Calculated properties

Ni2Ag2Cu3Al3 (No. 8), under 6 GPa / GGA-PBEsol / V/N: 13.1 Å³ per atom
ZrTaAg8 (Cmmm) / DFT-LDA / V/N: 16.5 Å³ per atom
Cs4K2SbP (No. 187) / PET-MAD-S 1.6 (machine-learned potential) / V/N: 46.7 Å³ per atom
Sn3Ge12Si (R3m), -0.8% biaxial strain in the (0001) plane / SevenNet-l3i5 (machine-learned potential) / V/N: 25.3 Å³ per atom